First-principles data

crystal & system & functional & remark & result \\
\hline
P42/nmc polymorph of ZrO$_2$ with an overall cation-site Sr occupancy of 6.25%, a compensating O-site vacancy fraction of 3.12% and the dopants ordered to fill contiguous cation planes one at a time, perpendicular to the polar polymorph's c axis & Zr$_{30}$Sr$_2$O$_{62}$ cell at its equilibrium lattice parameters & r²SCAN+rVV10 & this method missed its lab check; the tetragonal cell is distorted, and is tetragonal only on average & energy relative to the polar Pca21 phase -18.5 meV per formula unit \\
t-HfO$_2$:Nd (P42/nmc) with 6.25% Nd on the cation sublattice and 1.56% charge-compensating V_O on the O sublattice & 0% biaxial strain relative to the polar phase's (111) plane, lowest-energy orientation for this phase, one Hf$_{30}$Nd$_2$O$_{63}$ SQS cell & r²SCAN+rVV10 & not checked against measurements; the tetragonal cell is distorted, and is tetragonal only on average & mean optical permittivity 4.71 \\
gas-phase dissociative electron attachment e⁻ + LaCl3(SMe2) → LaCl2(SMe2) + Cl⁻ & - & r²SCAN-D4//ωB97X-D3(BJ) & not checked against measurements & thermochemical threshold energy at 0 K 1.94 eV \\
heavily doped SiGe (F-43m) with 3.12% substitution of Si by Sb ([Sb] = 7.3×10²⁰ cm⁻³) & ordered alloy supercell, periodic charge-neutral doping, pristine r2SCAN lattice constants, SOC not included & r2SCAN meta-GGA & the same calculation in HSE06 missed its lab check & optical effective mass (undoped host with as many electrons in rigid bands) 0.370 m_e; unscreened plasma energy (undoped host with as many electrons in rigid bands) 1.65 eV \\
amorphous Si$_3$N$_4$ functionalized with NH$_2$ (4.3/nm²) and NH (4.3/nm²) & etch step (*N)2SiF2 + HF(g) → (*N)SiF3 + *NH (HF breaking the Si-N back bond; once the site has reacted with 1 HF), fourfold-coordinated Si, initially 1.59/1.61 Å from its F neighbors and 1.73/1.75 Å from its N neighbors, 1.73 Å bond dissociates, 1.16 nm² simulation cell & HSE06-D3(BJ)//r²SCAN+rVV10 & not checked against measurements; one patch of a glass that a learned potential made; one site of one small amorphous model; other bonds change too; the surface is metastable, as it has a lower form & reaction energy (from the separated reactants to the product, at the best site found) -1.28 eV \\
model of the nitrided Ge(001)–GeO$_2$ interface & Ge atom (bonded to 1 N at 1.85 Å and 3 Ge at 2.41 to 2.48 Å; 1.2 Å into the Ge from the interface) in a stack & HSE06 hybrid DFT & one small model of the interface & intrinsic-atomic-orbital (IAO) charge of Ge (ground state) 0.37 e \\
F on O's site in amorphous In-Zn oxide (In:Zn = 1:3) & at an O site originally bonded to Zn at 1.93 Å, Zn at 1.96 Å, In at 2.17 Å, Zn at 2.19 Å, Fermi level at the conduction band minimum, against ½F2 and ½O2 & r2SCAN meta-GGA & a learned potential made the glass; not checked against measurements; one site in one model & formation energy (charge +1) -1.42 eV \\
aqueous reaction SiF$_3$-NHSiH$_3$ + H$_3$PO$_4$ + H$_3$O⁺ (Si–N cleavage, silicon nitride cluster model) & associative mechanism, 3 additional explicit waters, preformed etchant complex at 1 mol/L & ωB97M-V/SMD//B3LYP-D4 & this method missed its lab check & Gibbs energy of the fourth transition state relative to the separated reactants (Si-N breaks and H transfer, 25 °C) 13.6 kJ/mol; Gibbs energy of the product complex relative to the separated reactants (25 °C) -42.0 kJ/mol \\
HF decomposition (HF* → F* + H*) over O-modified Ru(0001) with 9.8 O adatoms per nm² & 1.02 nm² of surface per periodic cell & optB88-vdW//rev-vdW-DF2 & not checked against measurements & reaction energy (each species adsorbed separately) 0.24 eV \\
SiH$_2$OC(CH$_3$)(CHC(CH$_3$)(O))(ads) → SiHOC(CH$_3$)(CHC(CH$_3$)(O))(ads) + H(ads) on NiSi$_2$(111) (Si-terminated) & - & harmonic transition-state theory on RPBE//rev-vdW-DF2 & - & log10 of the forward rate constant in s⁻¹ (200 °C) 8.0; log10 of the forward rate constant in s⁻¹ (300 °C) 8.8; log10 of the forward rate constant in s⁻¹ (400 °C) 9.4; log10 of the backward rate constant in s⁻¹ (300 °C, per site at unit coverages) 6.8 \\
the reaction TiCp2* → Ti(cyclo[CCHCHCHCH])(Cp)* + H* on Al-terminated Al3Ti(110) & - & r²SCAN+rVV10//rev-vdW-DF2 & the same calculation in rev-vdW-DF2 missed its lab check; a bond is so stretched that an adsorbate may be little more than its pieces; the barrier may be too low, as DFT didn't follow the whole path & activation barrier from the adsorbed reactant 0.79 eV \\
1:1:1 amorphous In-Ga-Sn oxide (In:Ga:Sn atomic ratio) & - & r2SCAN meta-GGA & a learned potential made the glass; not checked against measurements & share of O atoms with coordination number 2 3 %; share of O atoms with coordination number 3 78 %; share of O atoms with coordination number 4 19 % \\